DFT results

DD-r2SCANH with spin-orbit coupling predicts that tetragonal SnInCuS4 (I-4, No. 82) has an energy by which the lowest direct gap exceeds the band gap with the DD-r2SCANH functional of 0.00 eV.

DD-r2SCANH with spin-orbit coupling predicts that NaInS2 (R-3m) has an energy by which the lowest direct gap exceeds the band gap with the DD-r2SCANH functional of 0.24 eV.

DD-r2SCANH with spin-orbit coupling predicts that zincblende zinc sulphide (F-43m, No. 216) has an energy by which the lowest direct gap exceeds the band gap with the DD-r2SCANH functional of 0.00 eV.

DD-r2SCANH with spin-orbit coupling predicts that SiTeS (P21/c) has an energy by which the lowest direct gap exceeds the band gap with the DD-r2SCANH functional of 0.08 eV.

DD-r2SCANH gives orthorhombic GaSm3O6 (Cmc21, No. 36) (remark: 4f levels left out) an energy by which the lowest direct gap exceeds the band gap with the DD-r2SCANH functional of 0.16 eV.

DD-r2SCANH with spin-orbit coupling gives LiSb2(PO4)3 (P21/c) an energy by which the lowest direct gap exceeds the band gap with the DD-r2SCANH functional of 0.00 eV.

DD-r2SCANH with spin-orbit coupling predicts that orthorhombic GaYN2 (Pna21, No. 33) has an energy by which the lowest direct gap exceeds the band gap with the DD-r2SCANH functional of 0.00 eV.

DD-r2SCANH with spin-orbit coupling predicts that orthorhombic BaSbO2Cl (Cmcm, No. 63) has an energy by which the lowest direct gap exceeds the band gap with the DD-r2SCANH functional of 0.02 eV.

DD-r2SCANH with spin-orbit coupling gives orthorhombic barium zincate (BaZnO2) (Cmcm, No. 63) an energy by which the lowest direct gap exceeds the band gap with the DD-r2SCANH functional of 0.00 eV.

DD-r2SCANH with spin-orbit coupling gives beta-hafnium molybdate an energy by which the lowest direct gap exceeds the band gap with the DD-r2SCANH functional of 0.07 eV.

DD-r2SCANH with spin-orbit coupling predicts that tetragonal CdCu2O4 (I41/a, No. 88) has an energy by which the lowest direct gap exceeds the band gap with the DD-r2SCANH functional of 0.00 eV.

DD-r2SCANH with spin-orbit coupling predicts that trigonal Mo2SeS3 (P3m1, No. 156) has an energy by which the lowest direct gap exceeds the band gap with the DD-r2SCANH functional of 0.41 eV.

DD-r2SCANH with spin-orbit coupling gives orthorhombic indium vanadate (InVO4) (Cmcm, No. 63) an energy by which the lowest direct gap exceeds the band gap with the DD-r2SCANH functional of 0.00 eV.

DD-r2SCANH with spin-orbit coupling predicts that monoclinic LiSbO2 (C2/c, No. 15) has an energy by which the lowest direct gap exceeds the band gap with the DD-r2SCANH functional of 0.26 eV.

DD-r2SCANH with spin-orbit coupling gives orthorhombic La3SbO7 (Cmcm, No. 63) an energy by which the lowest direct gap exceeds the band gap with the DD-r2SCANH functional of 0.33 eV.

DD-r2SCANH with spin-orbit coupling gives monoclinic Ge3As2P (C2/m, No. 12) an energy by which the lowest direct gap exceeds the band gap with the DD-r2SCANH functional of 0.09 eV.

DD-r2SCANH with spin-orbit coupling predicts that hexagonal GaNaSiO4 (P63, No. 173) has an energy by which the lowest direct gap exceeds the band gap with the DD-r2SCANH functional of 0.00 eV.

DD-r2SCANH gives monoclinic Al2Si2O7 (C2/c, No. 15) an energy by which the lowest direct gap exceeds the band gap with the DD-r2SCANH functional of 0.00 eV.

DD-r2SCANH with spin-orbit coupling predicts that MgBe2As2 (P-3m1) has an energy by which the lowest direct gap exceeds the band gap with the DD-r2SCANH functional of 2.12 eV.

DD-r2SCANH with spin-orbit coupling gives Ag2PbGeS4 (Ama2) an energy by which the lowest direct gap exceeds the band gap with the DD-r2SCANH functional of 0.07 eV.

DD-r2SCANH with spin-orbit coupling gives HfO2 (P42/nmc) an energy by which the lowest direct gap exceeds the band gap with the DD-r2SCANH functional of 0.07 eV.

DD-r2SCANH with spin-orbit coupling gives rhombohedral AlGa3O6 (R-3, No. 148) an energy by which the lowest direct gap exceeds the band gap with the DD-r2SCANH functional of 0.30 eV.

DD-r2SCANH with spin-orbit coupling predicts that AlNbO4 (I41md) has an energy by which the lowest direct gap exceeds the band gap with the DD-r2SCANH functional of 0.00 eV.

DD-r2SCANH with spin-orbit coupling gives monoclinic xenon fluoride nitrate (XeNO3F) (P21/c, No. 14) an energy by which the lowest direct gap exceeds the band gap with the DD-r2SCANH functional of 0.03 eV.

DD-r2SCANH with spin-orbit coupling gives chalcopyrite silver thiogallate an energy by which the lowest direct gap exceeds the band gap with the DD-r2SCANH functional of 0.00 eV.

DD-r2SCANH with spin-orbit coupling predicts that orthorhombic SnGeO4 (Cmmm, No. 65) has an energy by which the lowest direct gap exceeds the band gap with the DD-r2SCANH functional of 0.00 eV.

DD-r2SCANH with spin-orbit coupling predicts that Bi2O2Se (I4/mmm) has an energy by which the lowest direct gap exceeds the band gap with the DD-r2SCANH functional of 0.85 eV.

DD-r2SCANH gives LiAlTiO4 (Imma) an energy by which the lowest direct gap exceeds the band gap with the DD-r2SCANH functional of 0.00 eV.

DD-r2SCANH with spin-orbit coupling predicts that rhombohedral silver orthoborate (Ag3BO3) (R-3c, No. 167) has an energy by which the lowest direct gap exceeds the band gap with the DD-r2SCANH functional of 0.14 eV.

DD-r2SCANH gives monoclinic W2CuErO8 (P2/c, No. 13) (remark: 4f levels left out) an energy by which the lowest direct gap exceeds the band gap with the DD-r2SCANH functional of 0.19 eV.

DD-r2SCANH with spin-orbit coupling predicts that wurtzite magnesium telluride has an energy by which the lowest direct gap exceeds the band gap with the DD-r2SCANH functional of 0.00 eV.

DD-r2SCANH with spin-orbit coupling predicts that tetragonal zinc thiogallate (ZnGa2S4) (P-42m, No. 111) has an energy by which the lowest direct gap exceeds the band gap with the DD-r2SCANH functional of 0.00 eV.